Calculated properties

[AM05] TiCoNiCu (110) in P4mm, 4.2 Å thick film: electron work function = 4.06 eV
[DFT (LDA)] HfTaS₂Te₂ in P3m1, neutral point defect Va_Hf, 24-atom supercell, referenced to the pure elements (remark: doubtful: it includes the strain energy of another functional's geometry): formation enthalpy = 4.41 eV
[DFT (r2SCAN)] MnCu₃In₄ in I4/mmm (remark: doubtful): formation energy = 0.08 eV atom⁻¹
[DFT (r2SCAN)] Ti₃RhPt₂, (110) surface slab, thickness ≈ 8 Å, indexed as {110} in the underlying tetragonal cell: electron work function = 4.16 eV